Pb8Te in I4/mmm / r2SCAN+rVV10 / average volume per atom 30.5 Å³/atom
PdPt₂Bi₂ intermetallic in #166 / r²SCAN / average volume per atom 21.4 Å³/atom